DFT results

At the PBE0 level, Al2S3 (space group Imm2) shows a computed E_gap of 3.82 eV. In experiments on Al2S3 (P61), the band gap is 4.1 eV.
According to DFT-PBEsol, tetragonal ScCu2Si2 (space group #139) (under 16 GPa) has a cell parameter a of 3.633 Å, a lattice constant c of 9.813 Å, a density of 5.852 g/cm³, an average nearest-neighbour interatomic distance of 2.344 Å and a mean bond length between the Sc site and its 16 nearest neighbours of 2.923 Å.
At the DFT (LDA) level, trigonal Zr2Ni3Si4 (space group #164) (remark: doubtful: it includes the strain energy of another functional's geometry) shows a heat of formation of -0.47 eV/atom.
According to r²SCAN+D3(BJ), β-V2O5 (+1% [010] uniaxial strain) has a longest O–neighbour distance in the first coordination sphere of 1.885 Å and an average lateral strain of -0.479 %.
At the DFT-HSE06 level, delafossite ScCuO2 (space group R-3m) shows a cell parameter a of 3.229 Å, a lattice constant c of 17.11 Å, a density of 4.532 g/cm³, an average nearest-neighbour interatomic distance of 1.908 Å, a d_min(O–first shell) of 1.837 Å and a longest O–neighbour distance in the first coordination sphere of 1.837 Å. Experiment gives it a = 3.22, c = 17.099 Å (delafossite).
At the DFT-PBEsol level, monoclinic Hg4SSe2Te (space group #5) shows a heat of formation of -0.17 eV/atom.
At the DFT-PBEsol level, monoclinic Na2TlInBr4 (space group #10) (P2/m-type order, 62% pairs of dissimilar atoms) shows a cell parameter a of 7.734 Å, a unit-cell edge length b of 4.466 Å, a lattice constant c of 7.734 Å, a density of 4.516 g/cm³ and an average nearest-neighbour interatomic distance of 3.149 Å.
According to mBEEF, monoclinic MoPdSe4 (space group #14) has a volume of 19.3 Å3/atom.
According to DFT-PBEsol, MnFe2SiGe (space group P2/m) has a N(E) within ~0.4 eV of EF of 0.931 states/eV per atom, a spin polarization near EF of -23.97 % and a maximum spin magnetic moment on a single atom of 2.484 μB.
At the DFT-PBEsol level, trigonal ordered AgCl0.5I0.5 (space group #156) (uniaxially strained by +1.5% along [11-20], zero transverse strain) (remark: doubtful) shows a mean clamped-ion dielectric constant of 4.918 and an isotropically averaged refractive index n(λ → ∞) of 2.218.
According to SevenNet-l3i5 (machine-learned potential), monoclinic RbAsF4 (space group #5) has a VRH shear modulus G of 5.96 GPa, an aggregate Young's modulus Y (VRH) of 15.46 GPa, a ν (Hill average) of 0.296, a longitudinal sound velocity vl (polycrystalline) of 2.529 km s⁻¹, a transverse wave speed cT in a polycrystalline solid of 1.361 km s⁻¹ and a Debye temperature (elastic) of 165.8 K.
According to PBEsol+DMFT, YTiPt2 (space group P4/mmm) (on the lattice of YHfPt2) has a maximum PM-phase persistent d-shell moment of 0.142 μB, an instantaneous d-shell moment (maximum over sites) of 1.572 μB and a quasiparticle mass enhancement of 1.078.